First-principles data

Task: estimate the SevenNet-0 (machine-learned potential) result for a neutral Sb vacancy in Au4GaSnSb2 (I4/mmm) (32-atom cell, from the pure elements).
Answer: formation energy -0.48 eV

Task: estimate the r²SCAN result for neutral antisite Zn on the Si sublattice (Zn_{Si}) in AlZn2CaSi (I-4m2) (pure-element reservoirs, 25-atom supercell).
Answer: formation energy -0.15 eV

Task: estimate the SOGGA result for neutral antisite W on the Mo sublattice (W_{Mo}) (next to 1 Ge and 9 Si) in ordered W0.5Mo0.5Ge0.25Si1.75 (P4mm) (pure-element reservoirs, 48-atom supercell) (remark: doubtful: it includes the strain energy of another functional's geometry).
Answer: formation energy 0.49 eV

Q: What does r²SCAN give for a neutral Te vacancy (V_{Te}) (site 1 of 4) in a sheet of rhenium ditelluride (Te-rich environment, 36 atoms per supercell)?
A: The formation energy is 2.99 eV.

Q: What does GGA-PBEsol give for neutral antisite As on the Sb sublattice (As_{Sb}) in Ni4Zr3Sb2As2 (Fmm2) (pure-element reservoirs, 33-atom supercell)?
A: The formation energy is -0.26 eV.

Task: estimate the HSE result for a neutral Pt vacancy (V_{Pt}) in Pt2Yb (Fd-3m) (Yb-rich environment, 24 atoms per supercell) (remark: doubtful: it includes the strain energy of another functional's geometry).
Answer: formation energy 0.90 eV

Task: estimate the r²SCAN result for neutral antisite Pt on the Ga sublattice (Pt_{Ga}) (5-fold site) in Ga3ZnPt4La2 (P-4m2) (pure-element reservoirs, 30-atom supercell).
Answer: formation energy 0.46 eV

Q: What does r²SCAN give for a neutral As interstitial (As_{i}) in ZnCsAs (P-6m2) (pure-element reservoirs, 36-atom supercell)?
A: The formation energy is 1.43 eV.

Task: estimate the SOGGA11 result for a neutral Cl vacancy (V_{Cl}) (site 2 of 2) in TaCs2OCl5 (I4mm) (pure-element reservoirs, 36-atom supercell) (remark: doubtful: it includes the strain energy of another functional's geometry).
Answer: formation energy 2.76 eV

Task: estimate the AM05 result for a neutral Pd vacancy (V_{Pd}) (site 5 of 5) in InPd14Zr (P4/mmm) (pure-element reservoirs, 32-atom supercell) (remark: doubtful: it includes the strain energy of another functional's geometry).
Answer: formation energy 1.72 eV

Task: estimate the SOGGA result for a neutral Ti vacancy (V_{Ti}) in AlCu3Ti2 (P63/mmc) (pure-element reservoirs, 36-atom supercell) (remark: doubtful: it includes the strain energy of another functional's geometry).
Answer: formation energy 2.66 eV

Q: What does MACE-MPA-0 (machine-learned potential) give for a neutral N vacancy (site 2 of 4) in HfTi2N3 (P-1) (24-atom cell, from the pure elements)?
A: The formation energy is 2.77 eV.

Task: estimate the r²SCAN result for a neutral In-on-Sb antisite (site 6 of 6) in InGaAl4Sb6 (Pm) (48-atom cell, from the pure elements) (remark: doubtful).
Answer: formation energy 1.74 eV

Task: estimate the GGA-PBEsol result for a neutral Al vacancy (V_{Al}) (site 1 of 6) in Al6P3As2Sb (Cm) (pure-element reservoirs, 36-atom supercell).
Answer: formation energy 3.08 eV

Q: What does AM05 give for a neutral In vacancy (V_{In}) (site 2 of 3) in ordered Sc0.25In0.375Ga0.375N (Cm) (pure-element reservoirs, 32-atom supercell) (remark: doubtful: it includes the strain energy of another functional's geometry)?
A: The formation energy is 6.09 eV.

Q: What does HSE give for a neutral Al vacancy (V_{Al}) (site 4 of 4) in Al7Ag (P4/mmm) (Al-rich environment, 32 atoms per supercell) (remark: doubtful: it includes the strain energy of another functional's geometry)?
A: The formation energy is 0.56 eV.

Task: estimate the r²SCAN+SOC result for neutral antisite As on the Ga sublattice (As_{Ga}) (site 5 of 5) in ordered Ga2.5Al1.5N3As (P3m1) (pure-element reservoirs, 48-atom supercell) (remark: doubtful).
Answer: formation energy 3.15 eV

Q: What does PET-OMat-S (machine-learned potential) give for a neutral Mg vacancy in Ca4Mg (Cc) (30-atom cell, Ca-rich)?
A: The formation energy is 0.57 eV.

Q: What does HSE give for neutral H at an interstitial site (H_{i}) in OsPbBaO6 (P312) (pure-element reservoirs, 27-atom supercell) (remark: doubtful: it includes the strain energy of another functional's geometry)?
A: The formation energy is -1.31 eV.

Q: What does vdW-DF2 give for neutral H at an interstitial site (H_{i}) in CuBaN (P-1) (pure-element reservoirs, 36-atom supercell) (remark: doubtful: it includes the strain energy of another functional's geometry)?
A: The formation energy is 0.59 eV.

Task: estimate the r²SCAN result for neutral antisite Ga on the As sublattice (Ga_{As}) in GaPt5As (P4/mmm) (pure-element reservoirs, 28-atom supercell).
Answer: formation energy -0.60 eV

Q: What does HSE give for a neutral Se vacancy (V_{Se}) (site 2 of 6) in a sheet of WZrPdSe6 (pure-element reservoirs, 27-atom supercell) (remark: doubtful: it includes the strain energy of another functional's geometry)?
A: The formation energy is 1.03 eV.

Task: estimate the PET-MAD-S 1.6 (machine-learned potential) result for a neutral As-on-P antisite (site 1 of 2) in In3Ga5P2As6 (P1) (32-atom cell, from the pure elements).
Answer: formation energy 0.09 eV

Task: estimate the GGA-PBEsol result for a neutral S vacancy (V_{S}) (next to 1 Cr, 1 Mg and 2 Mn) in Mn3CrMg2S8 (R-3m) (pure-element reservoirs, 28-atom supercell).
Answer: formation energy 2.69 eV